{"formula": "HoPbPd2", "sg": "P63/mmc, no. 194", "xc": "r2SCAN", "ΔHf [eV per atom]": -0.75}
{"formula": "Be2F5Li", "sg": "P21, no. 4", "xc": "r2SCAN+rVV10", "ΔHf [eV per atom]": -3.40}
{"formula": "Br2Cl4Cs2NaPb", "sg": "I4/mmm, no. 139", "xc": "r2SCAN", "ΔHf [eV per atom]": -1.69}
{"formula": "MgIn2Te", "sg": "P4/mmm", "xc": "r2SCAN+rVV10", "ΔHf [eV per atom]": -0.41}